Relaxed structures from a DFT study of amorphous Ru72Al18O10; melt-quenched

They can include metastable forms, forms that only their symmetry keeps from distorting, and reference structures, such as a clean host or a free molecule. Many lattices were held, and may come from another functional. Learned potentials proposed many of the starting structures, and made any amorphous part.

A cell of the glass (25 Al, 14 O and 101 Ru atoms), relaxed in PBEsol with its volume free:
140
Lattice="12.2796 0 0 0 12.2796 0 0 0 12.2796" pbc="T T T"
Ru 3.417 1.664 0.201
Ru 5.491 10.337 0.237
Ru 12.007 10.487 0.279
Ru 1.246 5.408 0.408
Al 7.194 5.353 0.648
Ru 10.471 2.846 0.746
Ru 7.609 2.776 0.765
Ru 0.93 2.76 0.914
Ru 3.27 7.065 1.134
Ru 5.994 7.805 1.069
Ru 3.16 11.554 1.097
Al 11.074 6.353 1.159
Ru 0.867 0.184 1.441
Ru 10.417 0.238 1.369
Ru 3.192 3.985 1.393
Ru 9.474 10.216 1.421
Ru 7.473 0.011 1.476
Ru 8.664 7.745 1.655
Ru 1.471 9.517 1.996
Ru 5.433 1.766 2.069
Ru 11.23 8.583 2.076
Ru 9.124 4.482 2.178
Ru 5.132 5.317 2.206
Ru 3.97 9.357 2.181
Ru 11.788 4.468 2.326
Ru 7.15 9.722 2.339
Ru 1.047 6.971 2.412
Ru 5.252 11.506 2.618
Ru 2.81 1.453 2.706
Ru 9.036 1.953 2.732
Ru 11.642 2.029 2.808
Al 11.783 10.93 2.92
Ru 7.382 6.212 3.035
Ru 6.886 3.528 3.264
Ru 1.577 3.506 3.423
Ru 2.926 5.744 3.5
Ru 10.012 6.449 3.541
Al 5.138 7.62 3.534
Ru 9.061 11.635 3.454
Ru 2.738 11.129 3.646
Ru 4.198 3.464 3.828
Ru 9.286 9.04 3.816
Ru 6.99 0.689 3.944
Ru 0.848 0.463 4.155
Ru 2.455 8.451 4.267
Ru 10.292 3.666 4.384
Al 0.023 5.788 4.448
Ru 12.137 8.396 4.446
Al 4.476 0.727 4.503
Ru 10.558 0.962 4.845
Ru 5.536 5.375 4.806
Ru 4.633 10.021 4.786
Ru 7.099 10.323 4.815
Ru 7.626 7.619 5.038
Ru 10.798 10.699 5.136
Ru 8.325 2.41 5.195
Al 8.15 4.995 5.259
Ru 2.546 2.016 5.385
Ru 0.082 2.562 5.492
Ru 5.885 2.66 5.582
Ru 1.089 10.348 5.555
Al 1.99 4.463 5.802
Ru 3.405 6.61 5.774
Al 10.211 7.504 5.871
Ru 8.564 12.088 5.909
O 0.207 4.777 6.01
Ru 5.442 7.923 6.037
Ru 6.051 0.028 6.348
Ru 3.327 11.53 6.393
Ru 8.861 9.572 6.51
Ru 0.988 0.386 6.628
Ru 4.151 4.108 6.733
Al 0.928 7.72 6.794
O 10.304 6.101 6.929
Ru 3.133 8.902 6.891
Ru 10.051 2.264 6.965
O 7.708 5.144 7.025
Ru 11.464 9.406 7.124
Ru 10.875 12.235 7.191
Ru 4.111 1.625 7.306
Al 6 5.707 7.348
Ru 5.418 10.125 7.294
Ru 7.681 1.538 7.641
Al 11.651 4.991 7.581
Al 7.14 8.357 7.857
O 10.186 4.005 8.047
Al 9.046 5.54 8.099
Ru 2.63 6.112 8.091
O 0.48 6.385 8.065
Ru 1.234 10.457 8.12
Ru 5.962 3.069 8.173
Ru 7.602 11.234 8.2
Ru 0.062 1.834 8.38
Ru 2.346 3.339 8.633
Ru 2.364 0.49 8.729
O 8.137 7.109 8.744
Ru 4.711 7.598 8.689
Ru 9.885 10.511 8.703
O 0.299 3.85 8.758
Al 5.466 0.135 8.933
Al 3.612 10.284 9.018
Al 9.761 8.081 9.088
Ru 9.447 0.683 9.306
Ru 4.392 4.916 9.339
O 10.415 6.331 9.416
Al 9.527 3.077 9.523
Ru 11.824 11.879 9.483
O 8.465 4.57 9.567
Ru 2.056 8.497 9.64
Al 12.227 6.935 9.777
Ru 4.284 2.119 9.936
Ru 6.006 9.875 9.905
Ru 11.952 9.429 10.088
Ru 7.042 1.917 10.261
Al 6.771 4.47 10.335
Al 7.148 7.483 10.528
Ru 1.653 1.757 10.707
Al 0.092 3.742 10.662
O 8.834 8.304 10.72
Ru 7.507 11.643 10.697
O 0.375 5.519 10.799
Al 9.567 5.458 10.835
O 10.531 3.9 10.859
Ru 2.673 6.468 10.888
Ru 1.513 11.344 10.89
Ru 3.984 11.782 10.922
Ru 2.868 3.951 11.153
Ru 4.614 8.125 11.155
Ru 9.944 11.17 11.217
O 7.795 5.92 11.285
Ru 11.828 0.809 11.622
Al 9.028 1.21 11.767
Al 10.339 8.454 11.81
Ru 4.77 5.69 11.918
O 10.295 6.607 11.922
Ru 5.815 0.76 12.032
Ru 2.871 9.522 12.028
Ru 7.754 9.512 12.063
Ru 5.342 3.302 12.173
Ru 0.879 8.075 12.238

A cell of the glass (25 Al, 14 O and 101 Ru atoms), relaxed in PBEsol with its volume free:
140
Lattice="12.3543 0 0 0 12.3543 0 0 0 12.3543" pbc="T T T"
Ru 2.525 9.768 0.037
O 9.243 11.15 0.079
Al 3.986 1.137 0.204
Al 5.331 4.947 0.227
Ru 1.503 5.439 0.334
Ru 0.022 9.933 0.294
Ru 4.95 8.254 0.424
O 6.564 11.277 0.417
Ru 1.356 12.14 0.393
Ru 3.162 3.509 0.549
Ru 11.68 1.599 0.59
Al 11.554 5.825 1.141
Ru 6.925 6.639 1.16
Al 8.039 1.958 1.251
Ru 1.115 7.907 1.485
Al 6.646 9.763 1.605
Ru 10.239 3.367 1.694
Ru 3.557 6.408 1.691
Ru 3.477 11.506 1.666
Ru 5.461 2.982 1.816
Ru 0.773 3.372 1.816
Al 9.145 10.967 1.948
Ru 8.671 8.464 2.016
Ru 5.886 0.282 2.147
Ru 11.622 11.832 2.121
Ru 9.475 5.985 2.308
Ru 3.338 9.017 2.386
Ru 11.075 9.258 2.422
Ru 7.78 4.215 2.558
Ru 1.478 0.89 2.663
Ru 1.167 10.304 2.684
Ru 3.731 1.518 2.821
Ru 9.464 0.921 2.946
Ru 3.211 4.103 2.941
Ru 1.339 5.779 2.893
Ru 5.528 5.279 3.102
Ru 5.401 7.839 3.058
Ru 11.645 1.879 3.251
Ru 5.297 10.552 3.554
Ru 7.222 1.928 3.749
Ru 11.361 4.677 3.652
Al 7.644 6.768 3.819
Ru 11.549 7.145 3.766
Ru 7.555 11.643 3.932
Ru 1.636 8.139 4.059
Ru 2.99 11.498 4.136
Ru 10.191 11.128 4.25
Ru 9.541 3.103 4.328
Ru 3.461 6.34 4.28
Ru 4.934 3.036 4.372
Ru 1.038 3.391 4.386
Ru 7.183 9.097 4.543
Ru 9.605 8.563 4.597
Ru 0.44 11.924 4.62
Ru 5.205 0.559 4.685
Al 7.289 4.437 4.934
Ru 4.028 8.899 4.99
Ru 11.96 9.484 5.026
Ru 9.597 5.786 5.184
Ru 2.49 1.376 5.268
Ru 0.979 5.938 5.381
Ru 9.016 0.843 5.468
Ru 2.917 4.058 5.709
Ru 5.701 7.013 5.651
Ru 11.778 1.637 5.757
Ru 1.985 10.055 5.961
Ru 6.684 2.305 6.183
Ru 8.643 10.577 6.22
Ru 11.508 4.259 6.259
Ru 11.238 7.307 6.333
Ru 4.299 11.099 6.284
Ru 5.245 4.564 6.386
Ru 11.081 11.608 6.49
Ru 6.716 12.005 6.513
Ru 8.85 3.597 6.767
Ru 3.306 6.341 6.758
Ru 8.495 7.944 6.805
Ru 6.281 9.484 6.765
Al 4.304 2.037 6.923
Ru 1.11 12.311 7.063
Ru 1.187 2.84 7.173
Ru 7.545 5.78 7.151
Al 1.369 7.865 7.259
Ru 4.141 8.635 7.595
Al 10.303 1.797 7.736
Ru 10.306 9.457 7.688
Ru 0.958 5.297 7.89
Ru 0.306 10.007 7.855
Ru 9.94 5.733 7.961
Al 7.522 1.328 8.252
Ru 3.372 4.365 8.333
Ru 5.298 6.145 8.273
Ru 2.792 10.481 8.342
Ru 6.448 3.942 8.441
O 6.293 -0.001 8.638
O 4.054 1.509 8.586
O 9.15 0.768 8.661
Ru 11.43 3.668 8.946
Ru 11.656 7.473 8.948
Ru 6.587 8.122 8.903
Al 2.285 1.261 9.002
Al 9.539 11.426 9.043
Al 6.605 10.576 9.166
O 0.664 0.331 9.29
Ru 3.073 6.891 9.25
Ru 8.841 3.844 9.449
Al 4.703 0.158 9.566
O 7.195 2.435 9.638
Al 9.209 8.121 9.608
Ru 1.448 3.458 9.778
O 2.958 12.038 9.786
Ru 7.818 6.034 9.953
Ru 1.42 8.737 10.07
O 8.041 11.19 10.069
Al 11.775 1.347 10.181
Ru 4.059 9.022 10.241
Ru 11.321 9.704 10.155
Ru 0.883 6.012 10.335
O 10.751 12.007 10.273
Ru 10.528 5.654 10.446
O 5.259 10.932 10.373
Al 1.328 11.278 10.356
Ru 5.278 6.744 10.777
Ru 3.31 4.88 10.927
O 5.085 1.096 11.084
Al 6.466 2.16 11.199
Ru 10.001 2.965 11.394
Ru 7.289 8.187 11.49
Ru 11.845 7.642 11.642
Ru 12.147 3.933 11.688
Ru 2.834 7.332 11.701
Al 7.823 11.836 11.67
O 7.826 1.232 11.912
Ru 1.55 2.111 11.86
Al 10.922 11.828 12.034
O 6.559 3.639 12.104
Al 4.932 10.69 12.143
Al 9.805 9.275 12.239
Al 8.22 4.576 12.301
Ru 9.277 6.836 12.256

A cell of the glass (25 Al, 14 O and 101 Ru atoms), relaxed in PBEsol with its volume free:
140
Lattice="12.3239 0 0 0 12.3239 0 0 0 12.3239" pbc="T T T"
Ru 2.926 3.395 0.041
Ru 10.678 3.454 0.138
Al 5.53 4.11 0.202
Ru 11.512 5.962 0.23
Ru 6.746 7.368 0.218
Ru 11.3 0.624 0.505
Ru 3.708 10.89 0.514
Ru 0.935 11.187 0.508
Ru 1.822 6.447 0.597
Ru 9.875 8.089 0.618
Ru 6.327 1.827 0.844
Ru 9.001 1.799 0.862
Ru 4.156 7.888 0.866
Ru 0.664 4.065 1.02
Ru 3.89 1.184 1.061
Ru 1.338 1.373 1.281
Ru 1.923 8.954 1.253
Ru 9.132 5.84 1.392
Ru 7.675 11.76 1.531
Al 6.094 9.589 1.618
Ru 3.963 5.404 1.701
Ru 6.586 5.661 1.992
Ru 11.535 9.646 2.044
Ru 7.866 3.628 2.111
Ru 0.11 7.365 2.247
Ru 9.133 9.954 2.221
Ru 11.578 2.258 2.502
Ru 2.769 3.202 2.544
Ru 11.043 4.869 2.568
Ru 7.829 7.78 2.581
Ru 2.604 11.894 2.595
Ru 5.328 11.947 2.605
Ru 9.846 0.371 2.715
Ru 0.008 11.962 2.765
Ru 5.354 3.36 2.898
Ru 3.856 9.673 3.022
Ru 7.399 1.408 3.061
Ru 2.657 7.37 3.146
Al 1.327 5.214 3.2
Ru 5.254 7.436 3.154
Ru 10.256 7.411 3.285
Ru 1.235 9.714 3.604
Ru 3.894 1.396 3.814
Ru 9.654 2.927 3.806
Ru 8.579 5.514 3.844
Ru 1.297 1.593 3.887
Ru 3.688 5.004 4.149
Ru 6.348 9.782 4.167
Ru 8.127 11.504 4.154
Ru 10.689 10.744 4.277
O 12.294 4.908 4.386
Ru 6.01 5.419 4.557
Ru 7.346 3.363 4.706
Ru 8.866 8.991 4.668
Ru 11.229 0.902 4.83
Ru 6.079 0.904 5.073
Ru 4.527 11.279 5.076
Ru 2.087 11.853 5.064
Al 12.081 3.302 5.188
Al 11.204 6.046 5.265
Al 1.294 7.456 5.263
Ru 6.875 7.566 5.268
Ru 2.473 3.14 5.373
Ru 4.227 7.211 5.43
Ru 11.418 8.576 5.48
Ru 2.862 9.339 5.545
Ru 5.072 3.22 5.641
Al 8.777 1.398 5.724
Ru 9.43 4.3 5.987
Ru 0.163 10.822 6.029
Ru 9.113 6.946 6.202
Ru 3.69 1.067 6.419
Ru 2.487 5.436 6.363
Ru 5.276 9.338 6.441
Al 0.979 1.261 6.602
Al 8.395 10.505 6.642
Ru 7.136 5.246 6.734
O 8.933 12.26 6.874
Al 10.874 12.312 7.221
Ru 11.139 2.6 7.346
O 9.016 2.339 7.367
Ru 4.729 5.649 7.434
Ru 0.979 9.033 7.534
Ru 3.266 10.832 7.505
Ru 3.546 3.374 7.65
Ru 0.986 3.832 7.648
Al 5.608 11.985 7.565
Ru 0.601 6.612 7.736
Ru 3.272 7.907 7.736
O 6.936 10.701 7.689
Ru 10.891 5.209 7.77
Al 6.586 7.528 7.807
Al 10.62 8.544 7.866
O 6.722 1.03 8.001
O 9.559 10.046 7.957
Al 5.861 2.593 8.268
O 7.116 3.957 8.392
Ru 1.03 11.549 8.418
Al 8.441 0.795 8.502
Ru 8.943 6.682 8.685
Ru 3.12 0.986 8.77
Al 8.911 3.655 8.761
O 10.197 0.173 8.9
Ru 2.588 5.505 8.899
Ru 4.77 9.364 9.046
Ru 0.535 1.685 9.079
Al 6.75 5.353 9.643
Al 6.939 10.474 9.585
Al 9.897 10.79 9.58
Ru 4.74 7.035 9.691
O 8.632 2.096 9.789
Ru 11.41 3.888 9.778
Ru 12.107 9.531 9.808
Ru 2.42 3.151 9.904
Ru 11.473 6.675 9.915
O 8.165 11.774 9.856
O 6.036 2.523 10.068
Ru 1.607 7.471 10.113
Ru 4.444 11.577 10.143
Ru 7.243 8.041 10.18
Al 2.394 10.222 10.168
Ru 10.597 1.562 10.493
Ru 9.672 8.345 10.527
O 8.042 4.411 10.615
Ru 12.318 11.963 10.66
Ru 1.027 5.042 10.918
Ru 4.411 1.872 10.988
O 5.487 5.193 10.974
Al 7.532 2.678 11.122
Al 9.301 5.63 11.165
Ru 2.372 0.334 11.293
Al 3.653 5.604 11.344
O 1.995 8.981 11.426
Ru 0.455 2.356 11.476
Ru 5.319 9.267 11.471
Al 8.802 12.125 11.647
Ru 12.304 8.329 12.024
Ru 10.694 10.457 12.039
Al 5.891 11.868 12.099
Ru 7.933 9.645 12.156
